Computed values

1. gas-phase reaction Ti(MeCp)(NH2)3 → Ti(MeCp)(NH2)2 + NH2: ωB97M(2)//PBE0-D3(BJ) (remark: not checked against measurements) bond strength as the dissociation enthalpy at T = 298 K 323.4 kJ/mol
2. amorphous multicomponent oxide with In, Ga and Zn cations in a mole ratio of 1:3:6, O atom (bonded to 1 In and 2 Zn; 3.89 Å from the defect) at an O vacancy holding one H (charge -1; as H on metal; the missing O was bonded to 1 Ga and 3 Zn; nearest metals Ga at 1.7 Å, Zn at 2.0 Å, Zn at 2.7 Å, Zn at 3.1 Å and Zn at 3.2 Å): r2SCAN (remark: not checked against measurements; a learned potential made the glass; it may ionize in a larger cell; metals trap two of the electrons, and in HSE06 such forms are almost never as stable as charge +1; without the cell's charged background, about 0.2 eV higher per unit of positive charge; with the core hole its sign may differ) ΔEB(O 1s, initial state) with respect to the pristine-film O average -0.64 eV, O 1s BE shift (initial state only, same atom, defective minus pristine) -0.20 eV
3. Cu (Fm-3m), F migration by the interstitial mechanism, under 1 bar each of HF and H2, as if the solution stayed dilute and no compound formed: RPBE + harmonic transition-state theory on rescaled r2SCAN geometries and vibrations (remark: not checked against measurements) log₁₀ of the permeability Φ (atoms m⁻¹ s⁻¹) at 100 °C -25.7, log₁₀ of the permeability Φ (atoms m⁻¹ s⁻¹) at 400 °C -6.3, log₁₀ of the permeability Φ (atoms m⁻¹ s⁻¹) at 800 °C 2.8
4. gas-phase reaction Ta(OMe)5 → Ta(OMe)4 + OMe: PBE0-D3(BJ) Ta-L bond length in the reactant (L = leaving ligand, bound through O) 1.918 Å, summed Wiberg-Mayer bond order to the departing ligand 0.88, relaxed force constant of the breaking bond 325 N/m, Bader charge of the leaving ligand in the reactant -0.61 e, unrelaxed electronic dissociation energy 521 kJ/mol
5. amorphous InGaZnO4 of low density (5.53 g/cm³), 96 O atoms, defect-free, quenched sample 2: r2SCAN (remark: not checked against measurements; a learned potential made the glass) mean initial-state O 1s BE shift from the all-site mean for the 10 sites with 1 In, 1 Ga and 2 Zn nearest neighbours 0.06 eV
6. SiHCl3/Ru(0001): detailed balance with unit sticking on optB88-vdW//rev-vdW-DF2 (remark: the same calculation in rev-vdW-DF2 missed its lab check on binding energies; some starts fell apart, so it may be short-lived) log₁₀ of the desorption rate coefficient in s⁻¹ at 200 °C 10.4, log₁₀ of the desorption rate coefficient in s⁻¹ at 300 °C 11.4, log₁₀ of the desorption rate coefficient in s⁻¹ at 400 °C 12.0
7. hydroxylated wurtzite ZnO(0001), with 5.6 bridging OH per nm², Ga atom (in C2H6Ga; bonded to 2 C, and to 2 O of the surface) of the adsorbed product of the step O-H* + GaMe3 → O-GaMe2* + CH4, coverage 0.92 per nm²: PBEsol ΔSCF on r2SCAN+rVV10 geometries (remark: not checked against measurements; the slab has an unscreened polarization field; the product may have lower forms) ΔBE(Ga 2p3/2) relative to Ga bonded to 3 C in GaMe3(g) -3.46 eV
8. β-silicon nitride, Si-site Sc (Sc_Si), charge state -1, free-carrier scattering neglected, directionally averaged: PBEsol (partly with r2SCAN force constants) + T-matrix and Boltzmann transport (remark: the same calculation in r2SCAN missed its lab check on dopants that give free carriers; the defect's scattering is probably a little low; this method makes the pure crystal's conductivity far too high) 300 K lattice thermal conductivity at a defect density of 1E17 cm-3 162 W/(m·K), lattice thermal conductivity at 300 K for a defect concentration of 1 × 10¹⁸ cm⁻³ 158 W/(m·K), phonon contribution to the thermal conductivity at 300 K with 1 × 10¹⁹ defects per cm³ 131 W/(m·K), lattice thermal conductivity at 300 K for a defect concentration of 1 × 10²⁰ cm⁻³ 67.4 W/(m·K)
9. wurtzite AlN with Cr on 16.7% of the cation sites, stress-free, one quasi-random Al40Cr8N48 cell: r2SCAN+rVV10 crystal volume per cation-sublattice site 21.10 Å³, axial ratio c/a 1.573, average internal cell parameter u, in units of c 0.3864, net spin moment per supercell from a spin-parallel start 24 μ_B
10. gaseous PtMe(cod), name: (1,5-cyclooctadiene)(methyl)platinum: ωB97X-D3(BJ) energy of zero-point vibrations 5.977 eV
11. amorphous TiO2 surface bearing 4.1 OH groups per nm², H2O adsorbed on a full inhibitor layer of acetylacetone (enol) (bound by Hacac + OH* → C5H7O2* + H2O; 2.0 per nm²), 1.46 nm² periodic slab model: transition-state theory on ωB97M-V//r2SCAN+rVV10 (remark: r2SCAN+rVV10 missed its lab check on layers' densities and losses; one patch of a glass that a learned potential made) activation energy of non-dissociative desorption at 250 °C (Arrhenius) 0.52 eV, base-10 logarithm of the rate constant for desorption of the intact molecule in s⁻¹ at 150 °C 9.6, base-10 logarithm of the rate constant for desorption of the intact molecule in s⁻¹ at 250 °C 10.8, base-10 logarithm of the rate constant for desorption of the intact molecule in s⁻¹ at 350 °C 11.6, base-10 logarithm of the rate constant for desorption of the intact molecule in s⁻¹ at 450 °C 12.2
12. gaseous Te(iPr)⁺, cation of: isopropyltellurium: ωB97M-V//ωB97X-D3(BJ) multiplicity of the most stable spin state 3
13. amorphous multicomponent oxide with In, Ga and Zn cations in a mole ratio of 1:3:2, O atom (of those within 4 Å) whose 1s level changes most at an O vacancy (charge +2): LAK ΔSCF on r2SCAN geometries (remark: not checked against measurements; a learned potential made the glass; without the cell's charged background, about 0.2 eV higher per unit of positive charge; some sites include a lasting rearrangement of the glass) mean O 1s core-level binding-energy shift over 19 sites (relative to the O mean in the defect-free film) 0.33 eV, lowest O 1s core-level shift among 19 sites, relative to the mean O 1s binding energy of the defect-free film -0.68 eV, shift in O 1s core-electron binding energy (ΔCEBE) from the O average of the film without defects, maximum of 19 sites 0.94 eV, ΔEB(O 1s) averaged over the 5 sites with a first coordination shell of 2 Ga and 1 Zn, measured from the mean O value in the film without defects -0.01 eV, O 1s BE shift vs. the defect-free film's O mean (average of the 3 sites with 3 Ga as bonded neighbors) 0.46 eV, ΔEB(O 1s) averaged over the 3 sites with a first coordination shell of 1 In and 2 Ga, measured from the mean O value in the film without defects 0.52 eV
14. carbon (Fd-3m), tensile loading in the [211] direction, uniaxial stress state: PBEsol Cauchy stress at 1% tensile strain 11.3 GPa, Cauchy stress at 2.5% tensile strain 27.2 GPa, Cauchy stress at 5% tensile strain 50.5 GPa, Cauchy stress at 7.5% tensile strain 69.7 GPa, Cauchy stress at 10% tensile strain 84.5 GPa, Cauchy stress at 12.5% tensile strain 94.2 GPa
15. reaction CCHCHCHCHO* + O* → CCHCHCHCO* + OH* on the Rh(211) surface: harmonic transition-state theory on r2SCAN+rVV10//rev-vdW-DF2 (remark: the same calculation in rev-vdW-DF2 missed its lab check on barriers; the slab's lower magnetic state isn't used) common logarithm of the rate constant of the forward reaction in s⁻¹ per site, at 200 °C and unit coverages -2.8, common logarithm of the rate constant of the forward reaction in s⁻¹ per site, at 300 °C and unit coverages 0.0, common logarithm of the rate constant of the forward reaction in s⁻¹ per site, at 400 °C and unit coverages 1.9, log10 kb (s⁻¹ per site, unit coverages) at 300 °C -4.2
16. the gas-phase dissociative ionization e⁻ + Mo(Me-amd)2 → Mo(Me-amd)⁺ + Me-amd + 2 e⁻, Me-amd: N,N'-dimethylacetamidinato: B2GP-PLYP-D3(BJ)//ωB97X-D3(BJ) (remark: not checked against measurements) reaction threshold energy from thermochemistry at 0 K 10.18 eV
17. clean platinum (111) surface, reaction Hf(NMe2)4 → C8H23HfN4* + H* (by C-H scission; Hf(NMe2)4 = tetrakis(dimethylamido)hafnium) at a full inhibitor layer of ethanol (bound by EtOH → C2H5O* + ½ H2; 4.2 per nm²), 1.67 nm² periodic slab model: r2SCAN+rVV10 (remark: not checked against measurements; from a constrained structure, not a true saddle; the reference layer relaxed to a lower form) apparent barrier (transition state vs. separated reactants) -0.92 eV, ΔETS = ETS(with inhibitor) − ETS(without inhibitor), best site on each surface 2.60 eV
18. gas-phase reaction TaCl4(hmds) → TaCl4 + hmds, hmds: bis(trimethylsilyl)amido: PBE0-D3(BJ) (remark: not checked against measurements) bond strength as the dissociation enthalpy at T = 298 K 366.1 kJ/mol, entropy change of the reaction at 298 K and 1 bar 244 J/(mol K)
19. non-crystalline In-Zn oxide of metal composition In:Zn = 1:3, Zn atom (bonded to 4 O; 3.76 Å from the defect) at interstitial H (charge +1; as a hydroxyl; nearest metals Zn at 2.4 Å, Zn at 2.4 Å, Zn at 2.4 Å, In at 2.5 Å and In at 2.7 Å): LAK on r2SCAN geometries (remark: such values missed their lab check; a learned potential made the glass) C_Q (e²qQ/h) of ⁶⁷Zn -17.9 MHz
20. the aqueous equilibrium C6H5NO2 ⇌ C6H4NO2⁻ + H⁺, ligand, in any protonation state: picolinate: DLPNO-CCSD(T)/CBS//B3LYP-D4 plus ωB97M-V/SMD solvation with no outer waters and a literature proton hydration energy (remark: the same calculation in ωB97M-V/SMD missed its lab check; the method's mean absolute error on like measurements is 3.2 log units) acid ionization constant (pK_a) at 25 °C 7.5
21. one V atom on free-standing graphene with a hexavacancy (one ring removed): RPBE on r2SCAN+rVV10 geometries (remark: the same calculation in r2SCAN+rVV10 missed its lab check) depth of the deepest binding site below the free-atom energy (positive if bound) 7.58 eV, ΔE_min (ref. adatom on pristine sheet) -6.92 eV
22. V_O with 2 N substituting for 2 adjacent O, near the amorphous SiO2/amorphous InGaZnO4 interface, at a depth of 1.2 Å in amorphous InGaZnO4 from interface 2: HISS (remark: one site in one model; the glass itself may hold the carrier; the same calculation in HSE06 missed its lab check) trap energy ET − EV for the 0/-2 transition, with respect to the a-InGaZnO4 valence band 3.54 eV
23. amorphous multicomponent oxide with In, Ga and Zn cations in a mole ratio of 5:1:6, O atom (bonded to 1 In and 2 Zn; 3.87 Å from the defect) at interstitial H (charge +1; as a hydroxyl; nearest metals Zn at 2.2 Å, Zn at 2.3 Å, Zn at 2.4 Å, In at 2.8 Å and In at 2.9 Å): LAK on r2SCAN geometries (remark: such values missed their lab check; a learned potential made the glass) nuclear quadrupole coupling constant C_Q of ¹⁷O -2.10 MHz
24. monoclinic HfO2(-111) hydroxylated to 2.3 bridged and 2.3 terminal OH groups/nm², surface Hf atom (bonded to 6 O, and to N of the adsorbate; 1.8 Å below the adsorbate-free surface's top heavy atom) beside intact adsorbed NH3, coverage = 0.76/nm2: PBEsol ΔSCF on r2SCAN+rVV10 geometries (remark: its lab check passed, but had no case like this; its calibration, in a metal, may not carry over; less sure for a transition metal in a compound) Hf 4f7/2 XPS peak position on a binding-energy scale zeroed at the adsorbate-free surface's vacuum level and calibrated with one measured line 21.09 eV
25. ferroelectric Pca21-phase Hf0.5Zr0.5O2 with uncompensated V_O (1.56% of O sites), (111) film with εxx = εyy = +2% in the film plane, one quasirandom Hf16Zr16O63 supercell, monodomain, index 1 for the long axis, index 3 for the polarization direction relative to fluorite: r2SCAN (remark: not checked against measurements) e33 -1.59 C m⁻², e31 -2.82 C m⁻², e32 -1.88 C m⁻², e15 -0.46 C m⁻², e24 0.67 C m⁻²
26. P21/c monoclinic HfO2 with 6.25% Al and 3.12% Ti cation-site substitution and 1.56% compensating O-site vacancies, cell and ions relaxed to zero stress, single Hf29Al2TiO63 SQS cell: HSE06 (remark: not checked against measurements) pseudocubic lattice parameter, shortest axis 5.111 Å, bpc (apc ≤ bpc ≤ cpc) 5.125 Å, largest pseudocubic lattice parameter 5.306 Å
27. bare NiSi(010), in the setting Pnma, whose b is the shortest axis, reaction HfCl4 → HfCl3* + Cl* (with further changes of bonds), 1.13 nm² cell: r2SCAN+rVV10 (remark: this method missed its lab check on barriers; the slab has a lower form) apparent barrier (transition state vs. separated reactants) -1.74 eV
28. reaction MoHCp2* → MoH(Cp)* + (Cp)* on Mo(111): harmonic transition-state theory on RPBE//rev-vdW-DF2 (remark: the barrier may be too low, as DFT didn't follow the whole path; the barrier may be far too high, as the path may not begin at the reactant's lowest pose) log10 of the forward rate constant in s⁻¹ at 200 °C 3.5, log10 of the forward rate constant in s⁻¹ at 300 °C 5.0, log10 of the forward rate constant in s⁻¹ at 400 °C 6.1, log10 kb (s⁻¹ per site, unit coverages) at 300 °C -4.4
29. gaseous InFBr2, name: dibromofluoroindium: binary-encounter-Bethe (BEB) theory on Hartree-Fock orbitals with an ωB97M-V threshold (remark: not checked against measurements) k_ion (Maxwellian electrons, kBT = 2 eV) 2.1e-16 m³/s, k_ion (Maxwellian electrons, kBT = 3 eV) 2.1e-15 m³/s, k_ion (Maxwellian electrons, kBT = 5 eV) 1.5e-14 m³/s, k_ion (Maxwellian electrons, kBT = 10 eV) 7.9e-14 m³/s
30. CH2CCH_ads → CHCCH_ads + H_ads on silicon-terminated TaSi2(10-12): harmonic transition-state theory on optB88-vdW//rev-vdW-DF2 (remark: the same calculation in rev-vdW-DF2 missed its lab check on barriers; the surface itself rearranges) log10 of the forward rate constant in s⁻¹ at 200 °C 5.4, log10 of the forward rate constant in s⁻¹ at 300 °C 6.7, log10 of the forward rate constant in s⁻¹ at 400 °C 7.7, log10 kb (s⁻¹ per site, unit coverages) at 300 °C 4.9
31. GeH4 adsorbed on bare Ge(100), with buckled dimers (p(2×2)), coverage 0.78 per nm², reacted: split into GeH3 (on Ge) and H (on Ge), 1 Ge-H bond opened: ωB97M-V//r2SCAN+rVV10 (remark: the same calculation in r2SCAN+rVV10 missed its lab check; other products may be lower) adsorption energy with surface reaction, referenced to the gas-phase molecule (exothermic negative) -1.36 eV
32. the reaction chain-C6* → 2 CCC* on Al/Co-terminated CoAl(110), chain-C6: a chain of bare carbon atoms: harmonic transition-state theory on rev-vdW-DF2 (remark: this method missed its lab check on barriers; the program warned about an electronic state) log10 kb (s⁻¹ per site, unit coverages) at 300 °C -0.7